Computed values

compound & symmetry & system & method & remark & formation energy E$_f$ [eV] \\
\hline
Co2 Nb2 Rh1 & P4/mbm & neutral Co vacancy, 30-atom cell, from the pure elements & PBEsol & - & 0.80 \\
Al1 As4 Ga3 & P3m1 & neutral Ga vacancy (site 1 of 6), 48-atom cell, from the pure elements & r²SCAN & - & 3.79 \\
Cr2 O6 Sc1 V1 & R3 & neutral Sc vacancy, 40-atom cell, from the pure elements & r²SCAN & doubtful & 6.70 \\
Al1 Ir4 La2 Sn3 & P$\bar{4}$m2 & neutral La vacancy, 30-atom cell, from the pure elements & vdW-DF-C09 & doubtful: it includes the strain energy of another functional's geometry & 4.85 \\
Ge7 Si2 Sn3 & C2 & neutral Ge vacancy (site 3 of 6), 36-atom cell, from the pure elements & HSE06 & doubtful: it includes the strain energy of another functional's geometry & 3.11 \\
Hg1 S3 Se2 Zn4 & Imm2 & neutral Se-on-S antisite defect (site 3 of 3), 30-atom cell, from the pure elements & GAM & doubtful: it includes the strain energy of another functional's geometry & 0.33 \\
Au2 Cr1 Pd9 & P4/mmm & neutral interstitial He atom, 24-atom cell, from the pure elements & PBEsol & not the ground state & 3.52 \\
ZnSnO3 & R32 & neutral Sn interstitial, 40-atom cell, from the pure elements & r²SCAN & doubtful & 6.26 \\
InGa3AlN5 & Imm2 & neutral In vacancy, 50-atom cell, from the pure elements & LDA & doubtful: it includes the strain energy of another functional's geometry & 6.26 \\
Ga4 Ir2 Sc1 & R$\bar{3}$m & neutral Ir-on-Ga antisite defect (10-fold site), 49-atom cell, from the pure elements & LAK & doubtful: it includes the strain energy of another functional's geometry & 0.85 \\
TaAs2 & C2/m & neutral As vacancy (8-fold site), 36-atom cell, Ta-rich & r²SCAN & - & 2.26 \\
Bi1 N2 Sn1 Ti4 & P$\bar{6}$m2 & neutral Ti vacancy (site 1 of 2), 32-atom cell, from the pure elements & BLYP & doubtful: it includes the strain energy of another functional's geometry & 1.00 \\